DFT results

r2SCAN+D3(BJ)-ATM gives a (100) slab of tetragonal Ti4O5 [I4/m, tetragonal] (13.3 Å film) a surface energy of 1.72 J/m2.